compound, system, method, remark, result
bare RuAl(110) surface, "surface Ru atom (bonded to 2 H, 6 Al and 4 Ru; 0.1 Å above the adsorbate-free surface's top heavy atom; one of 3 alike) beside reacted trisilylamine (split into H4NSi3 (on Al and Ru) and 5 × H (on Ru)), coverage = 1.00/nm2", r2SCAN ΔSCF on r2SCAN+rVV10 geometries, "its lab check passed, but had no case like this; its calibration, in a metal, may not carry over; other products may be lower", BE(Ru 3d5/2) relative to the Fermi edge with single-line experimental calibration 278.71 eV
Ru(0001)-(2×2) with 0.25 ML of O in hcp sites, "surface Ru atom (bonded to 9 Ru, and to 2 O of the adsorbate; 1.1 Å below the adsorbate-free surface's top heavy atom) beside reacted O2 (split into 2 × O (on Ru)), coverage = 0.99/nm2", PBEsol ΔSCF on r2SCAN+rVV10 geometries, other products may be lower, BE(Ru 3d5/2) relative to the Fermi edge with single-line experimental calibration 280.13 eV; Ru 3d5/2 core-level shift with respect to the substrate line 0.14 eV